Q: What does PBE0-D3(BJ) on r²SCAN+rVV10 geometries give for the reaction Si-O + H2O → Si-OH + H-O of one molecule with one Si-O bond in amorphous Si4O5N2 (at one 1.62 Å bond picked as typical, with the attacked Si bonded to 4 O, and the leaving O to 2 Si at an angle of 128° to the bond) (remark: a learned potential made the glass; the highest of 2 saddles)?
A: The calculated electronic gap of the cell at k = 0 in the transition state (TS) is 6.10 eV.

Q: What does LC-ωPBE-D3(BJ)/SMD//B3LYP-D4 give for the aqueous process that converts HF + Sc(OH)2(OScF(OH)(H2O))(H2O) to ScF2(OH)(H2O) + Sc(OH)3(H2O) (purely implicit solvation in pure water, undissociated molecules at 1 M) (remark: checked against only a few measurements; the continuum hydrates HF too weakly)?
A: The reaction Gibbs energy ΔrG at 25 °C is -31.4 kJ mol⁻¹.

Q: What does r²SCAN with spin–orbit coupling give for cubic Y3SnC (yttrium tin carbide) (Pm-3m, No. 221) (cell and coordinates from the r²SCAN meta-GGA)?
A: The Sharvin conductance per unit area through the (001) plane is 0.353 ×10¹⁵ S/m², the Sharvin conductance per unit area through the (110) plane is 0.324 ×10¹⁵ S/m² and the Sharvin conductance per unit area through the (111) plane is 0.319 ×10¹⁵ S/m².

Task: estimate the PBE0-D3(BJ) result for the gas-phase reaction NbCl5(NMe3) → NbCl5 + NMe3.
Answer: Nb-L bond length in the reactant (L = leaving ligand, bound through N) 2.528 Å, total bond order to the leaving ligand (Wiberg-Mayer analysis) 0.29, k_rel (relaxed force constant) of the bond undergoing dissociation 55 N/m, Bader charge of the leaving ligand in the reactant 0.12 e and vertical electronic dissociation energy (unrelaxed fragments) 151 kJ mol⁻¹

Q: What does harmonic transition-state theory on rev-vdW-DF2 give for the reaction Ti(N(CH3)2)4* → Ti(N(CH3)2)3* + N(CH3)2* on Si-terminated TiSi(210) (axes b < c < a) (remark: this method missed its lab check on barriers; the barrier may be too low, as DFT didn't follow the whole path)?
A: The log10 of the rate constant of the forward reaction in s⁻¹ at 200 °C is 11.8, the log10 of the rate constant of the forward reaction in s⁻¹ at 300 °C is 11.8, the log10 of the rate constant of the forward reaction in s⁻¹ at 400 °C is 11.8, the log10 of the reverse rate constant in s⁻¹ at 300 °C, per site at unit coverages is 4.1 and the log10 of the probability of reaction per surface impingement from the gas at 300 °C is 0.0.

Q: What does DFT (r2SCAN) give for the oxygen interstitial in tetragonal Ru-Al compound Ru2Al3 (I4/mmm, No. 139)?
A: The point-defect relaxation volume from a 245-site supercell calculation is 10.2 Å³, the shortest defect–Al distance is 1.73 Å and the Bader charge of the O defect atom is -1.74 e.

Task: estimate the CCSD(T)//ωB97X-D3(BJ) result for O⁺ fragment ion production via e⁻ + MoOCl(OH) → MoCl(OH) + O⁺ + 2e⁻ in the gas phase (remark: not checked against measurements; some of this molecule's thresholds have a large triples correction).
Answer: thermochemical threshold at 0 K 20.32 eV

Task: estimate the HSE06 (relaxed in HSE06) + transition-state theory with r²SCAN prefactors result for an O vacancy in amorphous In-Zn oxide (In:Zn = 1:2) (156-atom sample no. 6) (remark: a learned potential made the glass; not checked against measurements; the highest saddle's energy is only estimated).
Answer: lg(D / cm² s⁻¹) at 100 °C for q = +2 -17.7, lg(D / cm² s⁻¹) at 200 °C for q = +2 -14.0, lg(D / cm² s⁻¹) at 300 °C for q = +2 -11.7 and lg(D / cm² s⁻¹) at 400 °C for q = +2 -10.2

Task: estimate the DD-r²SCAN result for a complex of a missing gallium atom and scandium replacing gallium in wurtzite gallium nitride (P6_3mc, No. 186) (net spin moment: 1 μB for charge -2, 0 μB for charge -3).
Answer: ΔQ (-2/-3) 1.67 amu^½ Å and maximum displacement of any atom between the q = -2 and q = -3 geometries 0.10 Å

Task: estimate the transition-state theory on optB88-vdW//r²SCAN+rVV10 result for the reaction [C4H9S]* + RuCp2 → C5H5* + [C4H9S]Ru(C5H5) (RuCp2 = bis(cyclopentadienyl)ruthenium) at a full inhibitor layer of butanethiol (bound by BuSH → C4H9S* + ½ H2; 6.1 per nm²) on Cu(111) (clean surface) (1.48 nm² periodic slab, gas held at 10 Pa) (remark: not checked against measurements; a surface atom is drawn up, over an unknown barrier; an inhibitor lifts off the surface, over an unknown barrier; from a constrained structure, not a true saddle; its electronic state is in doubt; the final products' energy is unknown; with estimated vibrations).
Answer: log10 of the net rate per site in s⁻¹ at 150 °C, ignoring competing reactions -51.9, log10 of the net rate per site in s⁻¹ at 250 °C, ignoring competing reactions -41.9 and log10 of the net rate per site in s⁻¹ at 350 °C, ignoring competing reactions -35.1

Q: What does hybrid DFT (HSE06) give for Td-NbIrTe4 (Pmn21) (r2SCAN structure, axes a < b < c) (remark: without dispersion, so weakly bound layers or chains may lie too far apart; its Fermi surface is small, so slight doping could change this greatly; this method found a gap on its coarse mesh, which may be false)?
A: The Fermi velocity averaged over the Fermi surface is 2.64 ×10⁵ m/s.

Q: What does ωB97M-V//ωB97X-D3(BJ) give for the gas-phase dissociative electron attachment e⁻ + ZrCl3(SMe) → ZrCl3 + SMe⁻ (remark: not checked against measurements)?
A: The thermochemical threshold at 0 K is 1.72 eV.

Q: What does RPBE on r²SCAN geometries give for vacancy-mediated cobalt diffusion in hexagonal NbN (niobium nitride) (P-6m2, No. 187) (Nb-site substitutional–vacancy pair, vacancy also on the Nb site) (remark: not checked against measurements)?
A: The binding energy of the solute–vacancy pair (positive values mean binding) is 0.75 eV.

Task: estimate the CCSD(T)//ωB97X-D3(BJ) result for gaseous Si(OMe)4 (name: tetramethoxysilane) (remark: not checked against measurements).
Answer: vertical ionisation energy (VIE) 10.69 eV and IP_ad 9.82 eV

Task: estimate the DD-PBE0 + transition-state theory with r²SCAN prefactors result for interstitial hydrogen in amorphous indium gallium zinc oxide (In:Ga:Zn = 5:1:3) (site-averaged value) (remark: a learned potential made the glass; not checked against measurements; only 4 of 24 sites gave a value; in r2SCAN it would probably ionise first at some sites; a larger cell would probably lower r2SCAN's barrier at most sites).
Answer: lg(k/s⁻¹) at 100 °C of the lowest-barrier reaction turning metal-bound H into hydroxyl, q = -1 1.1, lg(k/s⁻¹) at 250 °C of the lowest-barrier reaction turning metal-bound H into hydroxyl, q = -1 4.5 and lg(k/s⁻¹) at 400 °C of the lowest-barrier reaction turning metal-bound H into hydroxyl, q = -1 6.5

Task: estimate the hybrid DFT (HSE06) result for cadmium replacing silicon in alpha-quartz silica (P3_221, No. 154).
Answer: ZPL energy for electron capture by the -1 charge state 4.60 eV, reorganisation energy λ for electron capture by a centre of charge -1 0.93 eV, average phonon energy for electron capture in charge state -1 98 meV, configuration-coordinate crossing-point barrier for electron capture by the -1 charge state 3.62 eV, Eem (radiative e⁻ capture, initial charge -1) 3.67 eV and 300 K emission peak width (FWHM) for capture of a CBM electron by the -1 charge state 0.73 eV

Task: estimate the DFT (LDA) result for Al-substituted rutile TiO2 (16-f.u. supercell, 2 Al_Ti, 1 oxygen vacancy) (lowest arrangement found, (001) film at 0% biaxial strain, space group Fmm2, the ideal rutile cell's axes a ≤ b, single domain at 0 K and fixed strain) (remark: the same calculation in r2SCAN+rVV10 missed its lab check; functionals disagree over twofold along one direction; functionals disagree on whether it's polar; the cell is polar, so this may be a frozen ferroelectric's response; undoped rutile TiO2 comes out much too soft).
Answer: directionally averaged static relative permittivity εr 199, out-of-plane static dielectric constant 435, static dielectric constant along a 81.3, static relative permittivity along the b axis 81.3 and static k value in the c direction 435

Task: estimate the PBEsol ΔSCF on r²SCAN+rVV10 geometries result for an O atom (bonded to C; one of 5 alike) of intact adsorbed Mo(CO)6 on bare amorphous InGaZnO4 (coverage 0.86 per nm²) (remark: not checked against measurements; one small patch, and a learned potential made the glass).
Answer: core-level O 1s binding-energy shift (relative to O bonded to C in gaseous hexacarbonylmolybdenum) -0.24 eV

Task: estimate the one-shot HSE06 on r²SCAN+rVV10 orbitals and geometries result for an m-Hf0.5Zr0.5O2 (010) slab in vacuum (P21/c, 6 cation layers) (Hf/Zr alternating plane by plane, after adsorption of 2 H2O per side per 27 Å² cell) (remark: not checked against measurements).
Answer: E_rel w.r.t. monoclinic P21/c bulk and H2O(g) at 0 K -25.1 meV per cation

Q: What does HSE06 (relaxed in HSE06) give for interstitial oxygen in amorphous indium gallium zinc oxide (In:Ga:Zn = 2:3:1) (at a site where it rests at charge 0 as a peroxide ion, with O bonded to Ga at 2.11 Å, In at 2.20 Å, In at 2.54 Å, and O bonded to Ga at 2.16 Å, In at 2.17 Å, In at 2.48 Å) (remark: a learned potential made the glass; not checked against measurements, and a related check on crystals missed; one site in one model; includes a lasting rearrangement of the glass; a lower form of another sort isn't counted)?
A: The Ec − ε(0/-1) is 0.79 eV, the Ec − ε(-1/-2) is 1.75 eV, the ε(0/-1) − Ev is 2.11 eV and the ε(-1/-2) − Ev is 1.15 eV.

Task: estimate the a collision-limit estimate on PBE0-D3(BJ) result for the gas-phase reaction NbF4(OtBu) → NbF4 + OtBu (remark: not checked against measurements).
Answer: log10(k∞,max/s⁻¹) at 200 °C -23.0, log10(k∞,max/s⁻¹) at 300 °C -15.5 and log10(k∞,max/s⁻¹) at 400 °C -10.3

Task: estimate the rev-vdW-DF2 on r²SCAN+rVV10 geometries result for one Y atom on unsupported monolayer h-BN with one missing N atom (remark: not checked against measurements; a lower path may be missing; assumes that the spin changes freely).
Answer: activation energy for passing through the sheet from above, starting from the landing site 3.36 eV and activation energy for passing through the sheet from below, starting from the landing site 3.36 eV

Q: What does DFT (PBEsol) give for the anatase polymorph of TiO2 with 1 O-site vacancy and substitution of 1 Ti by Mg per 8 formula units (lowest-energy configuration found, zero stress, space group Cm, ideal anatase axes with a ≤ b) (remark: not checked against measurements; the anatase cell is probably only metastable; an anion lies between two sites, so this means little; the cell is polar, so this may be a frozen ferroelectric's response; includes local shifts around the defects)?
A: The point-charge polarization with formal ionic charges is 8.0 μC/cm2.

Task: estimate the r²SCAN+rVV10 result for SiHCl3 adsorbed on clean p(2×2)-reconstructed Ge(100) surface with asymmetric dimers (A = 1.28 nm² per cell).
Answer: nearest-neighbour distance from the molecule's Cl to surface Ge 2.95 Å

Task: estimate the DFT (LDA) result for ZrO2 (Pca2₁) doped with Ti at 12.5% of the cation sublattice (cell and ions relaxed to zero stress, single Zr28Ti4O64 SQS cell, single-domain state, 1 along the long axis, 3 along P measured from the fluorite phase) (remark: not checked against measurements).
Answer: elastic constant C44 81 GPa, elastic constant C55 84 GPa and elastic constant C66 125 GPa

Q: What does HSE06 ΔSCF give for an O atom (bonded to 1 H at 0.97 Å and 2 Si at 1.74 to 1.75 Å; bonded to the added H; 6.3 Å into the amorphous SiO2 from the interface) at interstitial H (charge +1; 6.7 Å into the amorphous SiO2 from the interface) in a stack of monoclinic HfO2(001) on amorphous SiO2 (remark: atoms' shifts narrowly missed their lab check; one small model of the interface; includes this model's interface dipole)?
A: The O 1s core-level shift (CLS) referenced to the mean binding energy within the m-HfO2 in the absence of the defect is 5.89 eV.

Task: estimate the HSE06 + Boltzmann transport with a constant mean free path result for hexagonal HfBeSi (hafnium beryllium silicide) (P6_3/mmc, No. 194) (cell and coordinates from the r²SCAN meta-GGA) (remark: the same calculation in r2SCAN missed its lab check; a component's sign depends on the scattering that is assumed).
Answer: ordinary RH (B ∥ a, B → 0, 295 K) -1.24 ×10⁻¹⁰ m³/C, initial slope dρ_H/dB of the ordinary Hall resistivity at 295 K for B ∥ c (negative if electron-like) -24.0 ×10⁻¹⁰ m³/C and orientation-averaged normal Hall coefficient at 295 K (low field, negative for n-type conduction) -8.82 ×10⁻¹⁰ m³/C

Q: What does rev-vdW-DF2//r²SCAN+rVV10 give for the reaction HfCl4 → HfCl3* + Cl* at a full inhibitor layer of C6H6 (bound by C6H6 → C6H6*; 2.5 per nm²) on Ru(0001) (clean surface) (A = 1.57 nm² per cell) (remark: not checked against measurements; the inhibitors move aside, over an unknown barrier)?
A: The TS energy relative to separated reactants is 0.41 eV, the activation barrier from the adsorbed state is 0.85 eV, the increase in TS energy caused by the inhibitor, relative to the uninhibited surface, each at its best site is 2.73 eV and the E(adsorbed products) − E(separated reactants) is -0.03 eV.

Q: What does harmonic transition-state theory on r²SCAN+rVV10//rev-vdW-DF2 give for formation of cyclo[C(CCH)CCHCHCH]* and H* from cyclo[C(CCH)CHCHCHCH]* on the CoAl(110) facet with Al/Co termination (remark: the same calculation in rev-vdW-DF2 missed its lab check on barriers; the slab's lower magnetic state isn't used)?
A: The log10 of the rate constant of the forward reaction in s⁻¹ at 200 °C is 6.4, the log10 of the rate constant of the forward reaction in s⁻¹ at 300 °C is 7.7, the log10 of the rate constant of the forward reaction in s⁻¹ at 400 °C is 8.6 and the log10 of the reverse rate constant in s⁻¹ at 300 °C, per site at unit coverages is 7.1.

Task: estimate the ωB97M-V//r²SCAN+rVV10 result for O3/fluorinated m-HfO2(-111) (18.3 F nm⁻²) (non-dissociative adsorption, θ = 0.76 nm⁻²) (remark: not checked against measurements; the surface is metastable, as it has a lower form).
Answer: adsorption energy E_ads (negative = exothermic) -0.46 eV

Task: estimate the harmonic transition-state theory on rev-vdW-DF2 result for C2H4* → CH2CH* + H* on Rh(111) precovered with 6.0 CH3C/nm² (in-plane cell area 1.01 nm²) (remark: this method missed its lab check on clean surfaces' barriers).
Answer: log10 of the rate constant of the forward reaction in s⁻¹ at 200 °C 7.7, log10 of the rate constant of the forward reaction in s⁻¹ at 300 °C 8.5, log10 of the rate constant of the forward reaction in s⁻¹ at 400 °C 9.1 and log10 of the reverse rate constant in s⁻¹ at 300 °C, per site at unit coverages 6.9

Q: What does hybrid DFT (HSE06) give for the iridium interstitial in zinc-blende gallium arsenide (net spin moment: 1 μB for charge +2, 2 μB for charge +1) (remark: the spin is unsure; from an extrapolated curve; such barriers missed their lab check, and real ones can be far lower)?
A: The classical h⁺ capture barrier (CCD curve crossing, q_initial = +1) is 0.01 eV.